DFT results

MgLaRu (P31m, No. 157), neutral interstitial H, 27-atom supercell by HISS → electronic DOS in a window of about ±0.4 eV centered on the Fermi energy 0.380 states/eV per atom
Mg₅PdAl (P4/mmm, No. 123), neutral vacant Al site, 56-atom supercell by HSE06 → electronic DOS in a window of about ±0.4 eV centered on the Fermi energy 0.302 states/eV per atom
LiZr₃ (I4/mmm, No. 139), W substitutional on Li, substitution level 1/8 by r²SCAN+SOC → electronic DOS in a window of about ±0.4 eV centered on the Fermi energy 1.055 states/eV per atom
SrCuP (P63/mmc), Sn substituting for P, 1 in 8 by r2SCAN → electronic DOS in a window of about ±0.4 eV centered on the Fermi energy 0.145 states/eV per atom